Computed values

Within r2SCAN meta-GGA, monoclinic Ca2Pt2In (C2/c, #15) is found to have a closest Pt–Pt contact distance of 2.63 angstrom, a shortest Pt–In bond length of 2.71 angstrom and a shortest Ca–Pt bond length of 3.03 angstrom.

Within r2SCAN+rVV10 shifted to the HSE06 gap, ZnGa2Te2Se2 (P1) is found to have a n (λ = 589 nm, E at 41° to b) of 3.11, a refractive index for 589 nm light polarised at an angle of 3° to the a-axis of 3.12 and an index of refraction at 589 nm for light polarized 29° from the c-axis of 3.35.

tetragonal Sc5RuCu4 (P4/mmm, #123) was studied in r2SCAN meta-GGA, where its scandium 3d occupation number per atom equals 1.9, its occupied Sc 3d band centre relative to EF equals -1.95 eV, its ruthenium 4d occupation number per atom equals 7.6, its occupied Ru 4d band centre relative to EF equals -2.05 eV, its copper 3d occupation number per atom equals 9.7 and its occupied Cu 3d band centre relative to EF equals -3.37 eV.

rhombohedral Cs4CeSm3S8 (R-3m, #166) was studied in r2SCAN+rVV10 shifted to the HSE06 gap, where its refractive index in the long-wavelength limit equals 2.02, its high-frequency dielectric constant equals 4.08, its real part of the complex refractive index at 589 nm equals 2.07, its long-wavelength Δn equals 0.059, its birefringence at 589 nm equals 0.068 and its energy at which direct absorption first reaches 1 per micrometre equals 4.98 eV.